gas-phase reaction InH2(NEtMe) → InH2(NHMe) + C2H4 / ωB97M(2)//PBE0-D3(BJ) (remark: not checked against measurements) / enthalpy of activation at 298 K (one step) 279.8 kJ/mol
the gas-phase dissociation RuCpCl⁻ → RuCl⁻ + Cp / ωB97M-V//ωB97X-D3(BJ) (remark: not checked against measurements; a ground state's spin is unsure) / dissociation energy (T = 0 K) 3.86 eV
monoclinic zirconium(IV) oxide, F_i–H_i, charge -1, spin 1/2, about C1 symmetry, nucleus: O with 4 Zr at 2.15 to 2.28 Å, 2.17 Å from the atom with the most spin / HSE06 (remark: this charge is never the stable one) / Fermi contact hyperfine coupling a_iso of ¹⁷O 0.83 MHz / ¹⁷O dipolar hyperfine coupling T (A∥ = a_iso + 2T) -6.19 MHz / C_Q(¹⁷O) 0.33 MHz / EFG asymmetry parameter η 0.52 / N↑ − N↓ in the atom's Voronoi cell 0.069 electrons / integrated p spin density inside the atomic PAW sphere 0.015 electrons
non-crystalline In–Ga–Zn oxide with [In]:[Ga]:[Zn] = 4:2:3, Ga atom (bonded to 4 O; 3.31 Å from the defect) at interstitial H (charge -1; as a hydroxyl; nearest metals In at 2.6 Å, In at 2.7 Å, In at 2.8 Å, In at 2.8 Å and Zn at 3.1 Å) / LAK on r²SCAN geometries (remark: such values missed their lab check; a learned potential made the glass; it may ionize in a larger cell; metals trap two of the electrons, and in HSE06 such forms are almost never as stable as charge +1; includes a lasting rearrangement of the glass) / ⁷¹Ga quadrupolar coupling constant C_Q -24.1 MHz
first transition state in the aqueous cleavage of the Sn-O bond of Sn(OH)3-OZn(OH)(H2O)2 (a cluster model of an oxide of In, Ga, Zn or Sn, such as IGZO or ITO) by HF, 3 further explicit waters, etchant at 1 mol/L, a path on which the metal first binds the new group; at this point: Sn-F forms / B3LYP-D4/C-PCM / Sn-O bond distance (bond to the leaving group) 2.093 Å / magnitude of the imaginary frequency ν‡ 91 cm-1 / incipient Sn–F bond length 2.969 Å / attack angle relative to the bond to the leaving group 86 °
RuAl (space group Pm-3m), Co migration by the vacancy mechanism, on Ru's site, paired with a vacancy of Ru / r²SCAN / cobalt Bader net charge in the minimum-energy state -1.26 e / magnetic moment of the cobalt atom in the minimum-energy configuration 0.3 μ_B / defect-induced volume change upon relaxation, lowest-energy state -4.9 Å^3 / d_min(Co-Al) in the lowest-energy configuration 2.55 Å / d_min(Co-Ru) in the lowest-energy configuration 2.96 Å
hydrogen interstitial near the heterointerface of an amorphous SiO2 film on amorphous InGaZnO4, 1.9 Å from interface 2 in a-InGaZnO4, bonded to 1 O for q = +1 and to 1 Zn for q = -1, E_F at the VBM of a-InGaZnO4, relative to H2 molecules / HSE06 (remark: one site in one model; the H stays a proton, with its electrons on the stack's own atoms; not checked against measurements) / formation energy (q = 0) 1.02 eV
NiCl2(10-14) facet, reaction Ni* + Cl* + Hacac(g) → Ni(acac)* + HCl(g) at a top Ni atom (originally bonded to 5 Cl), 1.44 nm^2 surface supercell / rev-vdW-DF2//r²SCAN+rVV10 (remark: not checked against measurements) / reaction energy ΔE for taking up the ligand 0.31 eV
cation-codoped polar orthorhombic HfO2 containing La (3.12% of cation sites) and Ta (3.12% of cation sites), σ = 0, one Hf30LaTaO64 SQS supercell, coherent polarization reversal with polar/spacer layer exchange / r²SCAN (remark: the same calculation in r2SCAN+rVV10 missed its lab check; another path to the same state is lower; real films switch at far lower fields) / forward-switching intrinsic E_c, from the steepest gradient of the energy–polarization path 16.4 MV/cm / homogeneous-switching coercive field from the path's steepest slope, backward 13.9 MV/cm
non-crystalline HfO2 with 6.7 surface OH groups per square nanometer, butylphosphonic acid adsorbed, simulation cell cross-section 1.19 nm² / r²SCAN+rVV10 (remark: one patch of a glass that a learned potential made) / closest approach of the molecule's O to any surface Hf atom 2.17 Å / closest approach of the molecule's H to any surface O atom 1.44 Å / maximum O-H bond strain in the molecule on adsorption 10 % / net Bader charge of the adsorbed molecule -0.06 e
non-crystalline In–Ga–Zn oxide with [In]:[Ga]:[Zn] = 5:1:3, In atom (bonded to 5 O at 2.11 to 2.29 Å), non-defective cell, melt-quench realization 4 / HSE06 on r²SCAN geometries (remark: such values missed their lab check, which had only other elements; a learned potential made the glass) / nuclear quadrupole interaction constant C_Q(¹¹⁵In) -181 MHz
isolated neutral Ar–Re atom pair, lowest electronic state found, positive when Re carries the partial positive charge / scalar-relativistic r²SCAN / dipole moment at a separation of 0.3 Å -1.92 D / dipole moment at a separation of 0.35 Å -3.34 D / dipole moment at a separation of 0.4 Å -2.41 D / dipole moment at a separation of 0.45 Å -2.35 D / dipole moment at a separation of 0.5 Å -2.29 D / dipole moment at a separation of 0.6 Å -1.71 D